[r²SCAN] In-Ga-O in the amorphous phase (In:Ga at. ratio 2:1), In atom (bonded to 6 O; 3.58 Å from the defect) at interstitial H (charge +1; as a hydroxyl; nearest metals In at 2.6 Å, In at 2.6 Å, In at 2.9 Å, In at 3.2 Å and Ga at 3.4 Å) (remark: not checked against measurements; a learned potential made the glass; without the cell's charged background, about 0.2 eV higher per unit of positive charge; with the core hole its sign may differ): initial-state In 1s binding-energy shift (relative to its element's mean in the defect-free film) = -0.19 eV, initial-state In 1s binding-energy shift (relative to the same atom without the defect) = 0.07 eV
[r²SCAN] amorphous In-Ga-Zn oxide (In:Ga:Zn = 4:2:3), In atom (bonded to 5 O; to 6 O without the defect; 2.30 Å from the defect) at an O vacancy holding one H (charge +1; as H on metal; the missing O was bonded to 2 In and 1 Ga; nearest metals Ga at 1.7 Å, In at 2.2 Å, In at 2.3 Å, Zn at 2.7 Å and Zn at 3.5 Å) (remark: not checked against measurements; a learned potential made the glass; without the cell's charged background, about 0.2 eV higher per unit of positive charge; with the core hole its sign may differ): initial-state In 1s binding-energy shift (relative to its element's mean in the defect-free film) = 0.12 eV, initial-state In 1s binding-energy shift (relative to the same atom without the defect) = 0.35 eV
[r²SCAN] a-InGaZnO4 (cooling rate 270 K/ps), In atom (with a share of the trapped electrons; neighbours O at 2.07, 2.19, 2.19, 2.23 and 2.41 Å; nearest metal In at 2.84 Å; 3.82 Å from the defect) at an O vacancy holding one H (charge -1; as H on metal; the missing O was bonded to 2 In and 1 Zn; nearest metals In at 1.9 Å, In at 2.0 Å, In at 2.6 Å, Ga at 3.2 Å and Ga at 3.3 Å) (remark: not checked against measurements; a learned potential made the glass; metals trap two of the electrons, and in HSE06 such forms are almost never as stable as charge +1; includes a lasting rearrangement of the glass; without the cell's charged background, about 0.2 eV higher per unit of positive charge; with the core hole its sign may differ): initial-state In 1s binding-energy shift (relative to its element's mean in the defect-free film) = -0.23 eV, initial-state In 1s binding-energy shift (relative to the same atom without the defect) = -0.13 eV
[r²SCAN] a-In2O3, In atom (bonded to 5 O; 3.64 Å from the defect) at an O vacancy (charge +2; the missing O was bonded to 3 In; nearest metals In at 2.2 Å, In at 2.4 Å, In at 2.6 Å, In at 3.2 Å and In at 3.6 Å) (remark: not checked against measurements; a learned potential made the glass; without the cell's charged background, about 0.2 eV higher per unit of positive charge; with the core hole its sign may differ): initial-state In 1s binding-energy shift (relative to its element's mean in the defect-free film) = -0.05 eV, initial-state In 1s binding-energy shift (relative to the same atom without the defect) = -0.12 eV
[r²SCAN] amorphous In-Ga-Zn oxide (In:Ga:Zn = 3:1:2), In atom (bonded to 5 O; to 6 O without the defect; 2.27 Å from the defect) at an O vacancy (charge +2; the missing O was bonded to 2 In and 2 Zn; nearest metals Zn at 1.9 Å, In at 2.2 Å, In at 2.3 Å, Zn at 2.5 Å and In at 3.6 Å) (remark: not checked against measurements; a learned potential made the glass; without the cell's charged background, about 0.2 eV higher per unit of positive charge; with the core hole its sign may differ): initial-state In 1s binding-energy shift (relative to its element's mean in the defect-free film) = 0.01 eV, initial-state In 1s binding-energy shift (relative to the same atom without the defect) = 0.52 eV
[r²SCAN] amorphous In-Ga-Zn oxide (In:Ga:Zn = 2:1:1), In atom (neighbours O at 2.06, 2.11, 2.12 and 2.24 Å; H at 1.81 Å; nearest metal Ga at 3.04 Å; 1.81 Å from the defect) at an O vacancy holding two H (charge +2; as one H on metal and a hydroxyl; the missing O was bonded to 3 In; nearest metals In at 1.9 Å, In at 2.1 Å, In at 2.3 Å, In at 3.1 Å and Ga at 3.3 Å) (remark: not checked against measurements; a learned potential made the glass; without the cell's charged background, about 0.2 eV higher per unit of positive charge; with the core hole its sign may differ): initial-state In 1s binding-energy shift (relative to its element's mean in the defect-free film) = 0.48 eV, initial-state In 1s binding-energy shift (relative to the same atom without the defect) = 0.44 eV
[r²SCAN] amorphous 1:2:1 indium-gallium-zinc oxide, In atom (neighbours O at 2.14, 2.15, 2.17, 2.19, 2.34 and 2.36 Å; nearest metal Zn at 2.93 Å), defect-free, quenched sample 2 (remark: not checked against measurements; a learned potential made the glass): initial-state In 1s binding-energy shift (relative to its element's mean in the defect-free film) = 0.09 eV
[r²SCAN] In-Ga-O in the amorphous phase (In:Ga at. ratio 1:1), In atom (bonded to 6 O; 2.88 Å from the defect) at interstitial H (charge +1; as a hydroxyl; nearest metals In at 2.7 Å, In at 2.7 Å, Ga at 2.8 Å, In at 2.8 Å and In at 2.9 Å) (remark: not checked against measurements; a learned potential made the glass; includes a lasting rearrangement of the glass; without the cell's charged background, about 0.2 eV higher per unit of positive charge; with the core hole its sign may differ): initial-state In 1s binding-energy shift (relative to its element's mean in the defect-free film) = 0.18 eV, initial-state In 1s binding-energy shift (relative to the same atom without the defect) = 0.42 eV
[r²SCAN] In-Ga-O in the amorphous phase (In:Ga at. ratio 3:1), In atom (bonded to 5 O; to 6 O without the defect; 3.64 Å from the defect) at an O vacancy holding one H (charge +1; as H on metal; the missing O was bonded to 2 In and 1 Ga; nearest metals Ga at 1.8 Å, In at 2.6 Å, In at 2.6 Å, Ga at 2.9 Å and In at 3.6 Å) (remark: not checked against measurements; a learned potential made the glass; without the cell's charged background, about 0.2 eV higher per unit of positive charge; with the core hole its sign may differ): initial-state In 1s binding-energy shift (relative to its element's mean in the defect-free film) = 0.11 eV, initial-state In 1s binding-energy shift (relative to the same atom without the defect) = -0.09 eV
[r²SCAN] In-Zn-O in the amorphous phase (In:Zn at. ratio 1:1), In atom (bonded to 5 O; to 4 O without the defect; 2.88 Å from the defect) at interstitial H (charge -1; as a hydroxyl; nearest metals In at 2.6 Å, Zn at 2.6 Å, In at 2.6 Å, Zn at 2.7 Å and In at 2.9 Å) (remark: not checked against measurements; a learned potential made the glass; it may ionize in a larger cell; metals trap two of the electrons, and in HSE06 such forms are almost never as stable as charge +1; without the cell's charged background, about 0.2 eV higher per unit of positive charge; with the core hole its sign may differ): initial-state In 1s binding-energy shift (relative to its element's mean in the defect-free film) = 0.33 eV, initial-state In 1s binding-energy shift (relative to the same atom without the defect) = 0.00 eV
[r²SCAN] amorphous 2:1:2 indium-gallium-zinc oxide, In atom (with a share of the trapped electrons; neighbours O at 2.10, 2.24, 2.32, 2.39 and 2.43 Å; nearest metal In at 2.83 Å; 2.41 Å from the defect) at interstitial H (charge -1; as a hydroxyl; nearest metals Ga at 2.3 Å, In at 2.4 Å, In at 2.6 Å, Zn at 2.7 Å and In at 2.9 Å) (remark: not checked against measurements; a learned potential made the glass; metals trap two of the electrons, and in HSE06 such forms are almost never as stable as charge +1; without the cell's charged background, about 0.2 eV higher per unit of positive charge; with the core hole its sign may differ): initial-state In 1s binding-energy shift (relative to its element's mean in the defect-free film) = 0.47 eV, initial-state In 1s binding-energy shift (relative to the same atom without the defect) = 0.27 eV
[r²SCAN] In-Zn-O in the amorphous phase (In:Zn at. ratio 1:2), In atom (bonded to 6 O; 2.64 Å from the defect) at interstitial H (charge +1; as a hydroxyl; nearest metals Zn at 2.5 Å, Zn at 2.6 Å, In at 2.6 Å, In at 2.6 Å and Zn at 2.8 Å) (remark: not checked against measurements; a learned potential made the glass; without the cell's charged background, about 0.2 eV higher per unit of positive charge; with the core hole its sign may differ): initial-state In 1s binding-energy shift (relative to its element's mean in the defect-free film) = 0.06 eV, initial-state In 1s binding-energy shift (relative to the same atom without the defect) = 0.20 eV